When Fe substituting for Co in CoAuSn2 (space group P-3m1) (1 in 9) is calculated with PET-OMat-S (machine-learned potential), the ΔE_sub is 0.50 eV. When the Br_Cl defect (3-fold site) in NaAgCl6 (sodium silver chloride) (space group P-1) (site fraction 1/24) is calculated with PET-OMat-S+D3(BJ) (machine-learned potential), the ΔE_sub is 0.29 eV. We ran HSE06 on the Zn_Cu defect in YCuF6 (yttrium copper fluoride) (space group R-3) (site fraction 1/4) (remark: doubtful: it includes the strain energy of another functional's geometry) and found that its ΔE_sub is -0.07 eV. We ran HSE06 on the Nb_W defect in intermetallic TiV4W (space group F-43m) (site fraction 1/4) (remark: doubtful: it includes the strain energy of another functional's geometry) and found that its ΔE_sub is 0.46 eV.